We ran DFT-r2SCAN on CaLaAs2 [P63/mmc] and found that its cell volume per atom is 28.3 Å³ per atom.
When ZnMo3Te2Se2 [P-1, #2] is calculated with r²SCANh, the cell volume per atom is 22.2 Å³ per atom.
When Cu3AlTe4 [Pmn21, #31] is calculated with DFT-r2SCAN, the cell volume per atom is 26.1 Å³ per atom.
When Sc2SCl2 [P-3m1, #164] is calculated with r²SCAN+rVV10, the cell volume per atom is 20.6 Å³ per atom.
We ran DFT-r2SCAN on InAl3Bi4 [I-42m, #121] and found that its cell volume per atom is 33.7 Å³ per atom.
We ran DFT-r2SCAN on Sr20La7O26 [Fm-3m, #225] and found that its cell volume per atom is 17.6 Å³ per atom.
We ran r²SCANh on CsLu4Ga3Hf2O15 [P3, #143] and found that its cell volume per atom is 15.2 Å³ per atom.
When Sr2Rh3Ir2B4 [F222] is calculated with DFT-r2SCAN, the cell volume per atom is 14.3 Å³ per atom.